Calculated properties

1. Pb$_{6}$SSe$_{2}$Te$_{3}$ (C2), +2.4% biaxial strain in the (100) plane, other dimensions held: PBE hole mass (harmonic mean over directions) 0.192 m_e, energy relative to the unstrained cell 6.900 meV/atom, mean in-plane stress, positive in tension 1.372 GPa
2. Sr$_{3}$ZrTi$_{2}$O$_{9}$ (P$\bar{3}$m1), +3% uniaxial strain along [0001], other dimensions held: LDA (remark: doubtful) hole mass (harmonic mean over directions) 1.185 m_e
3. h-BN (P63/mmc), +2.4% biaxial strain in the (0001) plane: r²SCAN (remark: doubtful) hole mass (harmonic mean over directions) 1.011 m_e
4. SrBeO$_{2}$ (Cmcm): r²SCAN hole mass (harmonic mean over directions) 1.367 m_e
5. ScGa$_{4}$Al$_{3}$N$_{8}$ (Pm), -3% uniaxial strain along [100], other dimensions held: mBJ hole mass (harmonic mean over directions) 0.842 m_e
6. Sr$_{3}$PCl$_{3}$ (Pm$\bar{3}$m): PBEsol hole mass (harmonic mean over directions) 0.386 m_e, shear modulus (Hill average) 23.57 GPa, Young's modulus (Hill average) 58.41 GPa, elastic constant C11 91.27 GPa, elastic constant C12 10.31 GPa
7. KScTi$_{2}$O$_{6}$ (I$\bar{4}$2m): PBEsol hole mass (harmonic mean over directions) 1.047 m_e
8. Y$_{2}$Bi$_{2}$Se$_{3}$Te$_{3}$ (Cm), -1.5% biaxial strain in the (100) plane: r²SCAN+D3(BJ) hole mass (harmonic mean over directions) 0.592 m_e, energy relative to the unstrained cell 3.918 meV/atom, mean in-plane stress, positive in tension -1.327 GPa